splitting of cyclo[CH(SiH)CHCHCHCH] into cyclo[CH(Si)CHCHCHCH] and atomic hydrogen on silicon-terminated tetragonal MoSi₂(112) (all species adsorbed) by RPBE//rev-vdW-DF2 (remark: the surface itself rearranges; the barrier may be too low, as DFT didn't follow the whole path) => E_a from the adsorbed reactant 0.66 eV
detachment of the CH₂CH₂CHCHCH₂CHCHCH ring from Rh(cyclo[CH₂CH₂CHCHCH₂CHCHCH])* on Rh(211), with both the ring and Rh remaining adsorbed by RPBE//rev-vdW-DF2 (remark: the barrier may be too low, as DFT didn't follow the whole path; DFT didn't follow the whole path) => E_a from the adsorbed reactant 0.84 eV
reaction Ru(chd)* → Ru* + chd* on Ru(10-11), chd: 1,3-cyclohexadiene by rev-vdW-DF2 (remark: this method missed its lab check; DFT didn't follow the whole path) => E_a from the adsorbed reactant 1.23 eV
dissociation of adsorbed HCO into CH* and O* on Al-terminated RuAl(100) by RPBE//rev-vdW-DF2 => E_a from the adsorbed reactant 0.48 eV
CHCHC* decomposition to CHC* + CH* on an Si-terminated PtSi(011) slab with axes labelled so that b < a < c by optB88-vdW//rev-vdW-DF2 (remark: the same calculation in rev-vdW-DF2 missed its lab check) => E_a from the adsorbed reactant 2.01 eV
reaction AlH2(iPr-amd)* → AlH(iPr-amd)* + H* on Cu(111), iPr-amd: N,N'-diisopropylacetamidinate by optB88-vdW//rev-vdW-DF2 (remark: the same calculation in rev-vdW-DF2 missed its lab check) => E_a from the adsorbed reactant 0.03 eV, transition-state energy relative to the gas-phase reactant -1.77 eV
reaction Mo((CH3)3CN)2(N(CH3)2)2* → Mo(CH3C(CH2)(CH3)N)((CH3)3CN)(N(CH3)2)2* + H* on Mo(110) precovered with 11.4 Si per nm², surface cell area 1.75 nm² by optB88-vdW//rev-vdW-DF2 (remark: the same calculation in rev-vdW-DF2 missed its lab check on clean surfaces' barriers; the surface itself rearranges) => E_a from the adsorbed reactant 1.58 eV
the reaction CH3N* → CH3* + N* on Ir(111) by r2SCAN+rVV10//rev-vdW-DF2 (remark: the same calculation in rev-vdW-DF2 missed its lab check) => E_a from the adsorbed reactant 1.79 eV
the reaction (Cp)* → cyclo[CCHCHCHCH]* + H* on Ni/Si-terminated NiSi(010) (axes b < a < c) by optB88-vdW//rev-vdW-DF2 (remark: the same calculation in rev-vdW-DF2 missed its lab check; a much lower path may exist) => E_a from the adsorbed reactant 1.51 eV
elementary step NH₂* → NH* + H* over the silicon-terminated (021) facet of C49-phase TiSi₂ (axis convention a < c < b) by optB88-vdW//rev-vdW-DF2 (remark: the same calculation in rev-vdW-DF2 missed its lab check) => E_a from the adsorbed reactant 1.18 eV
reaction cyclo[CH(Si)CHCHCHCH]* → (Cp)* + Si* on Co/Si-terminated CoSi(100) by rev-vdW-DF2 (remark: this method missed its lab check) => E_a from the adsorbed reactant 0.34 eV
the reaction cyclo[CH2CH2CH2CH2CH]* → cyclo[CH2CH2CH2CHCH]* + H* on Si-terminated NbSi2(10-12) by rev-vdW-DF2 (remark: this method missed its lab check) => E_a from the adsorbed reactant 1.12 eV
the reaction CH3N* → CH3* + N* on Al-terminated θ-CuAl2(001) by rev-vdW-DF2 (remark: this method missed its lab check) => E_a from the adsorbed reactant 1.74 eV
surface reaction Ni(CH₃NC(CH₃)NCH₂)(ads) → Ni(ads) + CH₃NC(CH₃)NCH₂(ads) on NiAl(110), Al/Ni-terminated by rev-vdW-DF2 (remark: this method missed its lab check) => E_a from the adsorbed reactant 0.52 eV
CH₂C(O)CHC(CH₂)O(a) → CH₂C(O)CHCO(a) + CH₂(a) on the nickel (111) surface by r2SCAN+rVV10//rev-vdW-DF2 (remark: the same calculation in rev-vdW-DF2 missed its lab check) => E_a from the adsorbed reactant 1.06 eV
cyclo[CH(SiI₂)CHCHCHCH]* to cyclo[CH(SiI)CHCHCHCH]* + I* over Ru/Si-terminated CsCl-type RuSi(110) by RPBE//rev-vdW-DF2 => E_a from the adsorbed reactant 0.23 eV
surface reaction Mo(NH₃)Cl₂(ads) → MoCl₂(ads) + NH₃(ads) on Mo/N-terminated β-Mo₂N(001) by RPBE//rev-vdW-DF2 => E_a from the adsorbed reactant 0.84 eV
dissociation of adsorbed CH₃N(CH₃)CH₂C(CH₃)O into adsorbed CH₃N(CH₃)CHC(CH₃)O and an adsorbed H atom on Ni-terminated δ-Ni₂Si(100) (axes b < a < c) by RPBE//rev-vdW-DF2 => E_a from the adsorbed reactant 0.91 eV, transition-state energy relative to the gas-phase reactant 0.38 eV
the reaction SiH2OC(CH3)(CHC(CH3)(O))* → acac* + SiH2* on Si-terminated CoSi2(111), acac: acetylacetonate by rev-vdW-DF2 (remark: this method missed its lab check) => E_a from the adsorbed reactant 0.85 eV
CH₄(ads) → CH₃(ads) + H(ads) on Si-terminated IrSi(011) (axes b < a < c) by rev-vdW-DF2 (remark: this method missed its lab check) => E_a from the adsorbed reactant 1.06 eV, transition-state energy relative to the gas-phase reactant 0.91 eV